Formula, Space group, System, Theory, Remark, Result
a-In-Ga-O (cation ratio In:Ga = 1:1), -, "O atom (bonded to 3 In; 3.85 Å from the defect) at interstitial H (charge -1; as H on metal; nearest metals Ga at 1.7 Å, In at 1.8 Å, Ga at 2.7 Å, In at 3.1 Å and Ga at 3.3 Å)", HSE06 on r²SCAN geometries, such values missed their lab check; a learned potential made the glass; usually not the lowest form at this charge; includes a lasting rearrangement of the glass, ¹⁷O quadrupolar coupling constant C_Q 5.69 MHz
Al (aluminium), Fm3̄m, "vacancy-mediated Cu diffusion, substitutional on the Al site, paired with V_Al", RPBE on r²SCAN geometries, the same calculation in r2SCAN missed its lab check on differences between solutes, intrinsic diffusion activation energy (equilibrium vacancies) 1.09 eV; Ea for diffusion at constant cv 0.54 eV
β-Ga2O3, C2/m, "Be on Ga's site next to Ca on Ga's site, charge -1, spin 1/2, on the Ga site with 4 O at a mean 1.84 Å and the Ga site with 6 O at a mean 2.00 Å, about C1 symmetry, nucleus: O with 1 Be at 1.63 Å and 2 Ga at 1.84 to 1.93 Å, 2.41 Å from the atom with the most spin", HSE06 hybrid DFT, -, p contribution to the site's PAW-sphere spin magnetisation 0.091 electrons
amorphous In-Ga-Zn-O (In:Ga:Zn = 2:2:1), -, "O atom (neighbours Ga at 1.89 Å (which has 5 O), Zn at 2.01 Å (5 O), In at 2.07 Å (6 O), In at 2.15 Å (6 O)), undefected host, quenched structure no. 5, broadening width 1 eV, energies corrected to reproduce the experimental peak in ZnO", r²SCAN with half a core hole, not checked against measurements; a learned potential made the glass, oxygen K-edge photoabsorption cross section at peak 1 of 3 1.16 Mb; absolute height of the 2nd of 3 peaks in the oxygen K-edge absorption spectrum 0.75 Mb; σ_abs at the 3rd of 3 O K-edge peaks 0.88 Mb
cubic lanthanum sesquioxide, -, Si substituting for O, r²SCAN with HSE06 band edges, r2SCAN misplaces the host's 4f levels; an unsure finite-size correction; the host's gap may be too narrow; the carriers probably lie mostly on the host's atoms, (+6/+5) charge transition level above the VBM 2.39 eV; (+6/+5) charge transition level below the CBM 2.54 eV; (+4/+3) charge transition level above the VBM 3.16 eV; (+4/+3) charge transition level below the CBM 1.76 eV
a shorted capacitor of polar (Pca21) Hf0.5Zr0.5O2 (001) between Mo(110) electrodes, -, "8 cation planes thick, ordered alloy, bcc Mo strained to fit the film, abrupt single-domain model, polarization counted from cubic fluorite, with Ru in place of the metal of the electrode's first plane at its top interface, at the top electrode", LDA on r²SCAN+rVV10 geometries, the same calculation in r2SCAN+rVV10 missed its lab check; an electrode reconstructed; includes any change in the interface's bonding, electron barrier with polarization pointing away from the electrode minus that with it pointing toward the electrode -0.66 eV
Ti₂AlC, P6₃/mmc, "Cl trapped at a vacancy of Ti, Cl with 3 Ti neighbors, one Al vacates its site to form the antisite Al_Ti", r2SCAN meta-GGA, "rough, from a coarse k-mesh", V_rel 0.2 Å^3
Si₂H₆ adsorption on the Ru/Si-terminated CsCl-type RuSi(110) surface bearing 7.2 Cl per nm², -, simulation cell of 0.97 nm² in the surface plane, RPBE//rev-vdW-DF2, "the same calculation in rev-vdW-DF2 missed its lab check on clean surfaces; the surface itself rearranges; the layer rearranges into a higher form than its reference, and a lower one may exist", "surface binding energy of the adsorbate, Eb (negative if bound) -0.35 eV"